DFT results

## HfZrO4 (space group P-4m2), +1% uniaxial strain along [110]
GW (G0W0@PBE) results
calculated band gap: 5.81 eV

## ZrMoSe4 (space group P-6m2)
r²SCAN+rVV10 results
calculated band gap: 0.00 eV

## HfTiN2 (space group P4/mmm), +1% biaxial strain in the (100) plane, other dimensions held
DFT-PBE results
calculated band gap: 0.00 eV

## Al1 Ga1 P1 Sb1 (space group R3m, rhombohedral), (101̄0)-plane biaxial strain: +1.5%
GW (G0W0@PBE) results
calculated band gap: 0.75 eV